Computed values

Formula & System & Method & Remark & E$_{t}$ − E$_{v}$ (-1/-2), a-In$_{3}$GaZn$_{2}$O$_{8}$ [eV] \\
\hline
interstitial O near the interface of amorphous HfO2 on amorphous In3GaZn2O8 & 1.8 Å into the amorphous In3GaZn2O8 from interface 1, bonded to 1 Hf + 1 In + 1 O at charge +2, bonded to 2 Hf + 1 Zn at charge -2 & HISS & one site in one model; a metastable level in HSE06; its depth differs with its charge; the same calculation in HSE06 missed its lab check & 1.77 \\